Al2BaGe (Cmcm) by r2SCAN => net magnetic moment 0.00 μB/atom
GaO12RuSr4Ti2 (C2/m) by r2SCAN+U => volume 11.9 Å³/atom
GaMn3ScZr (P6_3mc) by r2SCAN => net magnetic moment 0.00 μB/atom
Mn6Mo5Si8(100) surface (Pnma) by r2SCAN => surface energy 2.11 J/m2
Zn2Al5P9 (I-4m2) by r2SCAN => volume 20.0 Å³/atom
Y4C2SBrCl (P63mc) by r2SCAN => net magnetic moment 0.00 μB/atom
FeHfS5Zr (P2/c) by r2SCAN+rVV10 => formation energy -1.47 eV/atom
CaCuO2 (I4_1/amd) by r2SCAN+U => lead of the best altermagnetic order over the best other -9.0 meV per magnetic atom
FeSb3Ti5(21-30) surface (P6_3/mcm) by r2SCAN (remark: perhaps lowered by a distortion) => surface energy 1.25 J/m2
LiBiCu2Fe4O12 (Immm) by r2SCAN => calculated band gap 0.00 eV
HfMo3O6 (P-1) by r2SCAN => density 7.88 g/cm³, energy above competing phases 142 meV/atom, cohesive energy 6.29 eV/atom, states at Fermi level 0.13 per eV per atom
As3Ta (C2/m) by r2SCAN => shear modulus 56 GPa, Young's modulus 146 GPa
Ba4CdScRuMoO12 (Pmmn) by r2SCAN+U+rVV10 => largest atomic moment 1.50 μB, magnetisation 0.00 T, lead of parallel spins over the best other order -28 meV per magnetic atom
NbTe5 (Cmcm) by r2SCAN+rVV10 => formation energy -0.26 eV/atom
OSrZn (P4/nmm) by r2SCAN => volume 16.4 Å³/atom
As4Ca2Cu2FeZn (P3m1) by r2SCAN => density 5.29 g/cm³, energy above competing phases 81 meV/atom, cohesive energy 3.54 eV/atom, states at Fermi level 0.47 per eV per atom
ScC (P63/mmc) by the learned potential PET-MAD, at its own relaxed structure and not DFT's => volume in a learned potential, at its own relaxed structure 12.56 Å³ per atom, formation energy in a learned potential, at its own relaxed structures -0.515 eV per atom, energy above rivals in a learned potential, at its own relaxed structures 123 meV per atom
Se4SiZn2 (I-4) by HSE06 => formation energy -0.69 eV/atom
ZrMo2Be2C4 (R-3m) by r2SCAN => net magnetic moment 0.00 μB/atom
GaIr2Nb (I4/mmm) by r2SCAN => shear modulus 89.9 GPa, Young's modulus 242 GPa
NbO5P (Pnma) by r2SCAN => net magnetic moment 0.00 μB/atom
AgSiZr2 (P-1) by r2SCAN => formation energy -0.58 eV/atom
Ga2N3Sc (Cmc2_1) by r2SCAN => density 5.11 g/cm³, energy above competing phases 135 meV/atom
InO3V (P6_3mc) by r2SCAN+U => formation energy -2.14 eV/atom